free-standing ZrO2 slab (parent phase: tetragonal P42/nmc, orientation: (101), cation layers: 5), indexing cell 3.6 Å × 3.6 Å × 5.2 Å, NH3 uptake of 1 per 45 Å² per side | LDA on r2SCAN+rVV10 geometries (remark: not checked against measurements; sensitive to the arrangement of H) | magnitude of the difference between its faces' vacuum levels 0.01 eV
freestanding HfO2 membrane with (100) faces and 6 cation layers, derived from the antipolar orthorhombic Pbca polymorph, indexing cell 10.0 Å × 5.2 Å × 5.0 Å, H2O uptake of 1 per 26 Å² per side | r2SCAN on r2SCAN+rVV10 geometries (remark: not checked against measurements; sensitive to the arrangement of H) | magnitude of the difference between its faces' vacuum levels 0.00 eV
a free-standing (101) film of 5 cation layers cut from tetragonal (P42/nmc) Hf0.5Zr0.5O2, indexed on a 3.6 × 3.6 × 5.2 Å cell, Hf and Zr in alternate planes, with 1 NH3 taken up on each face per 45 Å² cell | LDA on r2SCAN+rVV10 geometries (remark: not checked against measurements; it may have no barrier to the lower form; sensitive to the arrangement of H; only metastable) | magnitude of the difference between its faces' vacuum levels 0.19 eV